At the DFT-PBEsol level, cubic Pd₄DyLi (space group #216) (-1.5% biaxial strain in the (001) plane) shows a mass per unit volume of 9.751 g/cm^3, an average nearest-neighbour interatomic distance of 2.735 angstrom, a distance from palladium to the closest atom in its first coordination shell of 2.580 angstrom and a distance from palladium to the furthest atom in its first coordination sphere of 2.634 angstrom.

When CdTe (zincblende, F-43m) is measured, the density is 5.87 g/cm³. At the DFT-PBEsol level, hexagonal CdTe (space group #186) shows a mass per unit volume of 5.885 g/cm^3, an average nearest-neighbour interatomic distance of 2.801 angstrom, a cell length a of 4.574 angstrom, a c lattice constant of 22.43 angstrom and a mean distance d_avg of the 4 nearest atoms from the Cd site of 2.802 angstrom.